Calculated properties

According to r²SCAN+rVV10, a Vac_Ni⁰ center in CeNiB₄ [I4/mmm, #139] (24-atom host supercell, chemical potentials taken from the elemental phases) has an E_f of 2.5 eV.

According to GGA-PBEsol, the (11-20) surface of V3CrAl2C2 [P3m1] (5.7 Å film) has a mean NN distance of 2.095 Å, a separation of the film's two opposite outermost atomic planes of 4.427 Å and a minimum atomic pair distance r_min of 1.888 Å.

At the LDA level, a neutral Se vacancy (next to 2 Mg and 4 Pb) in MgPbSe2 [P-1] (32-atom cell, from the pure elements) (remark: doubtful: it includes the strain energy of another functional's geometry) shows an E_f of 2.7 eV.

At the GGA-PBEsol level, Cu substituting for Co (site 1 of 2) in Ti2IrRhCo2Al2 [P-4m2] (1 in 8) shows a D(E) averaged from about 0.4 eV below to about 0.4 eV above E_F of 0.543 states/eV per atom, a spin polarization P close to the Fermi level of 24.53 %, a total spin moment m_s of the cell of 5.854 μ_B and a largest single-site spin moment (m_max) of 0.934 μ_B.